AgHf$_{4}$N$_{3}$ in R$\bar{3}$m | hybrid DFT (HSE06) | phonon mean free path at 50% cumulative lattice thermal conductivity at 300 K (BTE, HSE06) 18.1 nm | τ$_{4ph}$⁻¹/τ$_{tot}$⁻¹ for heat-carrying phonons at T = 300 K (HSE06, Boltzmann equation) 16.0 % | relative increase in HSE06 κ$_{ph}$ at T = 300 K with all elements monoisotopic 3.37 %
Ba$_{3}$CoTa$_{2}$O$_{9}$ in P$\bar{3}$m1 | hybrid DFT (HSE06) | phonon mean free path at 50% cumulative lattice thermal conductivity at 300 K (BTE, HSE06) 17.0 nm | τ$_{4ph}$⁻¹/τ$_{tot}$⁻¹ for heat-carrying phonons at T = 300 K (HSE06, Boltzmann equation) 7.0 %
ScVO3 in Pnma | hybrid DFT (HSE06) | phonon mean free path at 50% cumulative lattice thermal conductivity at 300 K (BTE, HSE06) 11.7 nm | τ$_{4ph}$⁻¹/τ$_{tot}$⁻¹ for heat-carrying phonons at T = 300 K (HSE06, Boltzmann equation) 8.6 % | κ$_{L}$/κ$_{L}$,bulk for a grain size of 50 nm (HSE06, 300 K) 73.1 %
Ba3MnNb2O9 in P-3m1 | hybrid DFT (HSE06) | phonon mean free path at 50% cumulative lattice thermal conductivity at 300 K (BTE, HSE06) 7.4 nm | τ$_{4ph}$⁻¹/τ$_{tot}$⁻¹ for heat-carrying phonons at T = 300 K (HSE06, Boltzmann equation) 11.0 % | κ$_{L}$/κ$_{L}$,bulk for a grain size of 50 nm (HSE06, 300 K) 75.4 %